Calculated properties

Formula  Symmetry  Functional  Result
Tb2NH3  Pn-3m  PBE  ρ_calc 7.29 g/cm3; energy relative to competing phases 151 meV atom⁻¹; total density of states (TDOS) at EF 0.02 per eV per atom
Mn2BrCl3  P21  r2SCAN+U  ρ_calc 3.43 g/cm3; energy relative to competing phases 29 meV atom⁻¹
MoSiSe3  P-1  r2SCAN+rVV10  ρ_calc 5.34 g/cm3; energy relative to competing phases 145 meV atom⁻¹; E_coh per atom 4.27 eV per atom
AgScTe2  R-3m  r²SCAN  ρ_calc 6.30 g/cm3; energy relative to competing phases 63 meV atom⁻¹; E_coh per atom 3.73 eV per atom